Q: What does r2SCAN give for the (102) intermetallic Pd$_2$AgAl surface in P4/mmm?
A: The surface energy is 1.41 J/m².